Computed values

Task: estimate the DD-PBE0 on HSE06 geometries result for the (Ca_{Hf}–Zr_{Hf}) defect complex in m-hafnium(IV) oxide (charge -1, spin 1/2, about C1 symmetry, nucleus: Hf with 7 O at 1.97 to 2.27 Å, 2.12 Å from the atom with the most spin) (remark: this charge is never the stable one).
Answer: net unpaired spin inside the atomic Voronoi polyhedron -0.011 electrons